MACE-MPA-0 (machine-learned potential) gives the neutral Li_{Sb} defect in hexagonal Li3Sb (space group P63/mmc) (24-atom host supercell, Sb-rich regime) a formation energy E_f of 4.27 eV. MEAM (force field) gives the (001) surface of CuCo (space group Pmmn) (20.1 Å slab) a surface energy σ of 1.50 J m-2. DFT (PBE) predicts that In3Ga3AsP4Sb (space group Pm) has a formation energy per atom of -0.23 eV per atom. As measured, AlSb (phase not stated) has an ionisation energy of 5.22 eV (photothreshold). DFT (PBEsol) predicts that the (10-10) surface of wurtzite AlSb (space group P63mc) (15.1 Å film) has a valence band maximum below the vacuum level of 4.84 eV.